Q: What does transition-state theory on optB88-vdW//r2SCAN+rVV10 give for (2,4-dimethylpentadienyl)(ethylcyclopentadienyl)ruthenium adsorbed on a full inhibitor layer of trimethoxy(propyl)silane (bound by Si(nPr)(OMe)3 + H* → SiC5H13O2* + CH4O; 2.8 per nm²) on amorphous SiO2 with 4.1 OH per nm² (1.45 nm² cell) (remark: not checked against measurements; one patch of a glass that a learned potential made; the slab has a lower form; with estimated vibrations)?
A: The log10 of the rate constant for non-dissociative desorption in s⁻¹ at 150 °C is 9.8, the log10 of the rate constant for non-dissociative desorption in s⁻¹ at 250 °C is 11.5 and the log10 of the rate constant for non-dissociative desorption in s⁻¹ at 350 °C is 12.7.